Computed values

Q: What does LDA give for PbSO (P2₁2₁2) (remark: doubtful: the cell and its end members may not have kept one structure)?
A: The energy of mixing from PbO2 and PbS2 in the Pbcn structure is 75.98 meV/atom.

Task: estimate the GAM result for Pb₄S₇O (P1) (remark: doubtful: it includes the strain energy of another functional's geometry).
Answer: energy of mixing from PbO2 and PbS2 in the Pbcn structure -2.629 meV/atom